DFT results

Ti5SnSi2 (I4/mcm, No. 140)
functional: r²SCAN
average DOS within approximately ±0.4 eV of the Fermi level: 1.097 states/eV per atom